Calculated properties

With DD-PBE0 on HSE06 geometries, we obtain for a scandium substitutional on silicon paired with a vanadium substitutional on silicon in 4H-SiC (4H polytype, charge +1, spin 1/2, on the quasi-cubic site of Si and the quasi-cubic site of Si, about C1 symmetry, nucleus: Si with 4 C at 1.86 to 1.88 Å, 1.86 Å from the atom with the most spin) a net spin on the atom (in its Voronoi cell) of 0.003 electrons. Calculations on a Ga vacancy near the interface of an Al2O3 layer on an In0.5Ga0.5As(110) substrate (9.1 Å deep in In0.5Ga0.5As at the lower interface 2, In0.5Ga0.5As(110)/Al2O3, 4 As neighbours) with HSE (remark: one site in one model) yield a net spin moment (charge state -3) of 0.00 μB and a shortest distance across the vacancy, As-As (charge state -3) of 3.51 Å. Calculations on SiF4 adsorbed on the Si-terminated Mo3Si(110) surface precovered with 14.8 Si atoms/nm² (lateral cell area: 1.35 nm²) with rev-vdW-DF2 (remark: the layer has a lower arrangement that the search missed) yield a net Bader charge on the adsorbate of -0.06 e, a work function change on adsorption of -0.03 eV and a highest harmonic wavenumber of the adsorbate of 983 cm-1. Calculations on a carbon substitutional on aluminum paired with a zirconium substitutional on aluminum in corundum (Al2O3) (charge +2, atom: O with 1 C at 1.30 Å and 1 Al at 2.01 Å, 1.3 Å from the defect) with PBEsol ΔSCF on r2SCAN geometries (remark: such values missed their lab check) yield a core-level O 1s binding-energy shift (relative to the perfect crystal) of 3.00 eV. With ωB97X-D3(BJ), we obtain for the gas-phase reaction Hf(MeCp)2(CH3)2 + SiH(NH2)3 → HfH(MeCp)(CH3)2 + Si(NH2)3(cyclo[C(CH3)CHCHCHCH]) (second reactant: a molecular model of a hydride on nitride; surface modeled: silicon nitride) a Hf-H distance (new bond in the first product) of 1.88 Å, a Hf-H Mayer bond order (new bond in the first product) of 0.97, a Hirshfeld charge on the Hf in the first product of 0.61 e, a Si-C distance (new bond in the second product) of 1.92 Å, a Si-C Mayer bond order (new bond in the second product) of 0.86 and a Hirshfeld charge on the Si in the second product of 0.45 e. With LDA on r2SCAN+rVV10 geometries, we obtain for a freestanding (110)-oriented rutile GeO2 (P42/mnm) film 4 cation layers thick ((2×1) surface cell of 36 Å², 2 NH3 adsorbed per side) (remark: not checked against measurements) a surface energy (mean of both faces, relative to the crystal and free NH3 at 0 K) of -0.40 J/m², an energy relative to the bulk rutile (P42/mnm) phase and free NH3 at 0 K of -112.5 meV per cation and an energy change from the bare film (per NH3 taken up, negative if favorable) of -1.876 eV. Calculations on an O atom (bonded to 4 In; 2.93 Å from the defect) at interstitial H (charge -1; as a hydroxyl; nearest metals Zn at 2.5 Å, In at 2.6 Å, In at 2.9 Å, In at 2.9 Å and In at 3.0 Å) in amorphous In-Zn oxide (In:Zn = 5:1) with r²SCAN (remark: not checked against measurements; a learned potential made the glass; it may ionize in a larger cell; metals trap two of the electrons, and in HSE06 such forms are almost never as stable as charge +1; without the cell's charged background, about 0.2 eV higher per unit of positive charge; with the core hole its sign may differ) yield an initial-state O 1s binding-energy shift (relative to its element's mean in the defect-free film) of 0.44 eV and an initial-state O 1s binding-energy shift (relative to the same atom without the defect) of -0.05 eV. With a mean-field microkinetic model on r2SCAN+rVV10//rev-vdW-DF2 (worse than guessing on published processes), we obtain for thermal ALD of MoSi2 on Mo/Si-terminated tetragonal MoSi2(110) from MoI4, then SiH3Cl (doses: 10 Pa for 2 s then 100 Pa for 10 s, with 5 s purges) (remark: this model missed its lab check; growth from the precursor alone may be false; some by-products' volatility is assumed; no growth of MoSi2; that may be false, as this functional puts deposition too far uphill) a net Mo growth per cycle (100 °C) of 0.00 atoms/nm², a net Si growth per cycle (100 °C) of 0.00 atoms/nm², a net Mo growth per cycle (200 °C) of 0.00 atoms/nm², a net Si growth per cycle (200 °C) of 0.00 atoms/nm², a net Mo growth per cycle (300 °C) of 0.00 atoms/nm² and a net Si growth per cycle (300 °C) of 0.00 atoms/nm². With GGA-PBEsol, we obtain for the band of the skeletal bend at N bonded to two C and two Ru (mixed with the rock of CH3 bonded to N; symmetric Ru-N stretch of N bonded to two C and two Ru; the highest in wavenumber of 3 such; one mode per cell) at the reacting site before the step NMe2* → MeN=CH2* + H* (earlier: NMe2 is adsorbed alone) on pristine Ru(0001) (A_cell = 1.0 nm²) (remark: such values missed their lab check in r2SCAN+rVV10) a harmonic wavenumber of 500 cm-1. Calculations on an O atom (neighbours Zn at 1.94 Å (which has 5 O), In at 2.17 Å (6 O), In at 2.18 Å (6 O), In at 2.38 Å (6 O)) in amorphous mixed oxide of indium, gallium and zinc in the atomic proportions 10:1:1 (sample 5, generated by quenching, no defect introduced, smeared by 1 eV, energy axis anchored to the peak position measured for ZnO) with LAK with a full core hole on r2SCAN geometries (remark: not checked against measurements; a learned potential made the glass) yield a peak cross-section of the O K-edge absorption (1st of 3 peaks) of 0.88 Mb, a peak cross-section of the O K-edge absorption (2nd of 3 peaks) of 1.04 Mb and a peak cross-section of the O K-edge absorption (3rd of 3 peaks) of 0.70 Mb. Calculations on the reaction Al* + F* + CH3OH(g) → Al(OCH3)* + HF(g) at a top Al atom (originally bonded to 3 N and 3 F) on AlN(0001):F (3 F per 4 top Al) (A = 1.33 nm² per surface cell) with HSE06-D3(BJ)//r2SCAN+rVV10 (remark: not checked against measurements; the polar slab has an unscreened field) yield a reaction energy of the ligand's uptake of -0.39 eV. Calculations on a supported W2 cluster on SiO2(101) in the α-cristobalite phase, terminated with 4.9 Si-H groups/nm² (most stable configuration found, no reaction with the surface) with r2SCAN+rVV10 (remark: this method missed its lab check; rests on an intact structure that is metastable against reacting with the surface) yield a binding energy per atom against isolated adatoms (positive if bound) of 1.90 eV, an energy to detach one atom as an isolated adatom of 3.79 eV, an energy per atom relative to the bulk metal of 6.04 eV and a binding energy per atom against free atoms (positive if bound) of 2.32 eV.